transition-state theory on optB88-vdW//r2SCAN+rVV10 gives (1,3-cyclohexadiene)(p-cymene)ruthenium adsorbed on a full inhibitor layer of bis(dimethylamino)dimethylsilane (bound by SiMe2(NMe2)2 + H* → SiC4H12N* + C2H7N; 2.1 per nm²) on amorphous SiO2 with 4.1 OH per nm² (1.45 nm² cell) (remark: not checked against measurements; one patch of a glass that a learned potential made; the slab has a lower form; with estimated vibrations) a Arrhenius activation energy of molecular desorption (250 °C) of 1.06 eV, a log10 of the rate constant of molecular desorption in s⁻¹ (150 °C) of 6.3, a log10 of the rate constant of molecular desorption in s⁻¹ (250 °C) of 8.7 and a log10 of the rate constant of molecular desorption in s⁻¹ (350 °C) of 10.4.